Formula & Symmetry & Functional & Result \\
\hline
monoclinic InSnS$_2$Br & P2$_1$/m & r2SCAN+rVV10 & average Bader charge of In 1.41 e; average Bader charge of Sn 1.08 e; average Bader charge of S -0.96 e; average Bader charge of Br -0.57 e \\
tetragonal BiInSbO$_6$ & P4$_2$nm & r²SCAN & plasma frequency 2.09 eV; square root of the mean-square Fermi velocity 3.03 ×10⁵ m/s; product of resistivity and mean free path 36.3 ×10⁻¹⁶ Ω m²; lowest plasma frequency ω$_p$ 1.09 eV; maximum Drude plasma frequency 2.44 eV; ρλ product along the best axis 26.5 ×10⁻¹⁶ Ω m² \\
hexagonal BaPdAu & P-6m2 & r²SCAN & average volume per atom 27.3 Å³ per atom \\
tetragonal Cd$_3$BeTe$_4$ & I-42m & r2SCAN+rVV10 & compression modulus 47 GPa \\